Calculated properties

[r2SCAN+rVV10] α-cristobalite SiO₂(101) surface with 4.9 single silanol groups per nm², band of the O-H stretch of weakly hydrogen-bonded OH bonded to Si (the highest in wavenumber of 3 such; one mode per cell) at the reacting site after the step O-H* + HfI4 → O-HfI3* + HI, slab model with a cell area of 1.6 nm² (remark: such values missed their lab check in r2SCAN+rVV10; the product may have lower forms): harmonic frequency ω = 3782 cm⁻¹, harmonic frequency ω of the deuterated analog (D for H) = 2755 cm⁻¹